First-principles data

According to r2SCAN+rVV10, a pseudomorphic V film on the bare Ti-terminated TiN(111) surface (remark: this method missed its lab check on wetting; the slab's magnetism may be an artefact) has an energy per atom to add monolayer 1 from the unstrained bulk metal (negative if it wets) of 0.22 eV, an energy per atom to add monolayer 2 from the unstrained bulk metal of 0.15 eV, an energy per atom to add monolayer 3 from the unstrained bulk metal of 0.30 eV, a change in surface energy from the first monolayer, against the bulk metal of 0.46 J/m² and a binding energy per atom of the first monolayer against free atoms (positive if bound) of 4.69 eV.
According to GGA-PBEsol, Pd on Fe(100) in pseudomorphic registry (remark: the same calculation in r2SCAN+rVV10 missed its lab check on wetting) has an energy per atom to add monolayer 1 from the unstrained bulk metal (negative if it wets) of -0.66 eV, an energy per atom to add monolayer 2 from the unstrained bulk metal of 0.05 eV, an energy per atom to add monolayer 3 from the unstrained bulk metal of 0.03 eV, a change in surface energy from the first monolayer, against the bulk metal of -1.35 J/m², a binding energy per atom of the first monolayer against free atoms (positive if bound) of 5.10 eV and an energy per atom to bury the first monolayer under the substrate's top layer of 0.78 eV.
At the r2SCAN+rVV10 level, Ir grown pseudomorphically on the clean TaC(100) surface (remark: this method missed its lab check on wetting) shows an energy per atom to add monolayer 1 from the unstrained bulk metal (negative if it wets) of 1.04 eV, an energy per atom to add monolayer 2 from the unstrained bulk metal of 0.86 eV, an energy per atom to add monolayer 3 from the unstrained bulk metal of 0.11 eV, a change in surface energy from the first monolayer, against the bulk metal of 1.68 J/m² and a binding energy per atom of the first monolayer against free atoms (positive if bound) of 6.54 eV.
At the r2SCAN+rVV10 level, Au on Ag(100) in pseudomorphic registry (remark: this method missed its lab check on wetting) shows an energy per atom to add monolayer 1 from the unstrained bulk metal (negative if it wets) of -0.11 eV, an energy per atom to add monolayer 2 from the unstrained bulk metal of 0.06 eV, an energy per atom to add monolayer 3 from the unstrained bulk metal of 0.02 eV, a change in surface energy from the first monolayer, against the bulk metal of -0.21 J/m², a binding energy per atom of the first monolayer against free atoms (positive if bound) of 3.93 eV and an energy per atom to bury the first monolayer under the substrate's top layer of -0.02 eV.
According to r2SCAN+rVV10, Ta grown pseudomorphically on the clean TiN(100) surface (remark: this method missed its lab check on wetting) has an energy per atom to add monolayer 1 from the unstrained bulk metal (negative if it wets) of 0.95 eV, an energy per atom to add monolayer 2 from the unstrained bulk metal of 0.13 eV, an energy per atom to add monolayer 3 from the unstrained bulk metal of 0.18 eV, a change in surface energy from the first monolayer, against the bulk metal of 1.71 J/m² and a binding energy per atom of the first monolayer against free atoms (positive if bound) of 7.36 eV.
According to rev-vdW-DF2, Re on Zr(0001) in pseudomorphic registry (remark: the same calculation in r2SCAN+rVV10 missed its lab check on wetting) has an energy per atom to add monolayer 1 from the unstrained bulk metal (negative if it wets) of 1.32 eV, an energy per atom to add monolayer 2 from the unstrained bulk metal of 0.72 eV, an energy per atom to add monolayer 3 from the unstrained bulk metal of 0.83 eV, a change in surface energy from the first monolayer, against the bulk metal of 2.37 J/m², a binding energy per atom of the first monolayer against free atoms (positive if bound) of 6.76 eV and an energy per atom to bury the first monolayer under the substrate's top layer of -0.95 eV.
According to RPBE, Pt on Pd(100) in pseudomorphic registry (remark: the same calculation in r2SCAN+rVV10 missed its lab check on wetting; the program warned about an electronic state; the slab's magnetism may be an artefact) has an energy per atom to add monolayer 1 from the unstrained bulk metal (negative if it wets) of 0.14 eV, an energy per atom to add monolayer 2 from the unstrained bulk metal of 0.01 eV, an energy per atom to add monolayer 3 from the unstrained bulk metal of -0.01 eV, a change in surface energy from the first monolayer, against the bulk metal of 0.28 J/m², a binding energy per atom of the first monolayer against free atoms (positive if bound) of 4.69 eV and an energy per atom to bury the first monolayer under the substrate's top layer of -0.17 eV.
At the rev-vdW-DF2 level, pseudomorphic V on Pt(110) (remark: the same calculation in r2SCAN+rVV10 missed its lab check on wetting) shows an energy per atom to add monolayer 1 from the unstrained bulk metal (negative if it wets) of -0.84 eV, an energy per atom to add monolayer 2 from the unstrained bulk metal of 0.61 eV, an energy per atom to add monolayer 3 from the unstrained bulk metal of -0.40 eV, a change in surface energy from the first monolayer, against the bulk metal of -1.21 J/m² and an energy per atom to bury the first monolayer under the substrate's top layer of -0.56 eV.